Simulation summary

Na1 Tl8 [P6/mmm] was studied in r2SCAN meta-GGA, where its density equals 10.28 g/cc, its energy above the convex hull of competing phases equals 21 meV per atom, its crystal binding energy relative to isolated atoms equals 2.00 eV/atom and its density of states at the Fermi energy equals 0.48 per eV per atom.
In the lab, Li7 Si2 (Pbam) shows a density of 1.292 g/cm³. Within DFT (PBEsol), Li7 Si2 [R-3m] is found to have a density of 1.38 g/cc and a density of states at the Fermi energy of 0.21 per eV per atom.
Within DFT (PBEsol), Ac1 Bi1 Pd1 [P63mc] is found to have a density of 10.89 g/cc and a density of states at the Fermi energy of 0.11 per eV per atom.
Within r2SCAN meta-GGA, Na2 Nb3 O6 [P-62m] is found to have a density of 5.28 g/cc, an energy above the convex hull of competing phases of 29 meV per atom, a crystal binding energy relative to isolated atoms of 6.05 eV/atom and a density of states at the Fermi energy of 0.19 per eV per atom.
Cs1 K1 S6 Ta2 [P1] was studied in r2SCAN meta-GGA, where its density equals 4.11 g/cc, its energy above the convex hull of competing phases equals 7 meV per atom and its crystal binding energy relative to isolated atoms equals 4.86 eV/atom.
Tl4HfSe4 [P-43m] was studied in r²SCAN+rVV10, where its density equals 7.61 g/cc, its energy above the convex hull of competing phases equals 140 meV per atom and its crystal binding energy relative to isolated atoms equals 3.69 eV/atom.
Bi1 Sr1 [Fm-3m] was studied in r2SCAN meta-GGA, where its density equals 6.12 g/cc, its crystal binding energy relative to isolated atoms equals 2.77 eV/atom and its density of states at the Fermi energy equals 1.533 per eV per atom.
Sc1 Se2 Y1 [P63/mmc] was studied in r2SCAN meta-GGA, where its density equals 5.37 g/cc, its energy above the convex hull of competing phases equals 39 meV per atom, its crystal binding energy relative to isolated atoms equals 5.18 eV/atom and its density of states at the Fermi energy equals 0.47 per eV per atom.